Computed values

Task: estimate the DFT-LDA result for hexagonal intermetallic HfZrCu$_{2}$Ga$_{2}$ (space group #187) (ε_[0001] = +1%, uniaxial).
Answer: calculated VBM–CBM gap 0.00 eV

Q: What does BEEF-vdW give for rhombohedral CdGa$_{4}$P$_{4}$S (space group #160) (biaxially strained by +1.5% in the (10-10) plane)?
A: The calculated VBM–CBM gap is 1.25 eV.

Q: What does WC give for monoclinic Cd$_{2}$Sn$_{2}$PSb$_{3}$ (space group #5) (biaxially strained by +2.4% in the (001) plane)?
A: The calculated VBM–CBM gap is 0.00 eV.

Task: estimate the HSEsol result for monoclinic ZrTi$_{3}$Si$_{3}$Ge (space group #6) (+3.6% [100]/[010] shear strain).
Answer: calculated VBM–CBM gap 0.00 eV